First-principles data

| crystal | system | method | remark | relative energy (polar phase set to zero) [meV per 4-atom cell] |
|---|---|---|---|---|
| monolayer GeS in the SnS structure | at -2% strain along the zigzag axis with the other axis held, in a form with the polar displacement turned along the zigzag axis, on the polar form's lattice | r²SCAN | not checked against measurements | 1015.19 |